Calculated properties

Rh₃Ru₃Ta₂ (#6) was studied in HSE06 hybrid DFT, where its density of states within about 0.4 eV of the Fermi energy equals 0.590 states/eV per atom and its mixing enthalpy with respect to P63/mmc TaRh₃ and P63/mmc TaRu₃ equals -30.71 meV per atom.
Pt₅RhTa₆ (#71) was studied in DFT (PBEsol), where its density of states within about 0.4 eV of the Fermi energy equals 0.584 states/eV per atom, its polycrystalline shear modulus in the Voigt-Reuss-Hill approximation equals 127.9 GPa, its VRH Young's modulus equals 331.5 GPa, its VRH Poisson's ratio equals 0.296, its polycrystalline longitudinal elastic wave velocity vl equals 4.821 km s⁻¹ and its S-wave velocity of the polycrystalline material equals 2.596 km s⁻¹.
An Ir atom occupying a Pt lattice site (Ir_Pt) in PtHfGe (#157) (1 of 9 replaced) was studied in rev-vdW-DF2 (remark: doubtful: the cells may differ in a second way, such as a distortion that only some of them made, so their differences needn't come from the stated change), where its density of states within about 0.4 eV of the Fermi energy equals 0.366 states/eV per atom.
Cd₂Ta₃ (#139) was studied in MS-PBEl, where its density of states within about 0.4 eV of the Fermi energy equals 0.544 states/eV per atom.